Computed values

## Li2IrSi3 (space group P63/mmc)
r2SCAN results
plasma energy: 4.13 eV
v_F,rms: 6.14 ×10⁵ m/s
ρ·λ: 18.2 ×10⁻¹⁶ Ω m²
smallest intraband plasma frequency: 3.91 eV
largest intraband plasma frequency: 4.53 eV
ρ_0λ along the best axis: 16.1 ×10⁻¹⁶ Ω m²

## CsNbO3 (space group P21/c)
r2SCAN results
effective electron mass at 2° to the a direction: 4.4 m0
effective electron mass at 2° to the ab-plane normal: 18 m0
electron effective mass along the b axis: 29 m0

## Cs2KMn2Cl7 (space group I4/mmm)
r2SCAN+U+rVV10 shifted to the HSE06 gap results
long-wavelength refractive index: 1.72
electronic dielectric constant: 2.95
real refractive index (589 nm): 1.74
birefringence Δn at long wavelengths: 0.001
Δn at 589 nm: 0.001
Abbe number V_d: 40

## Pd8SnBi2 (space group C2/m)
r2SCAN results
DOS at the Fermi level: 0.40 per eV per atom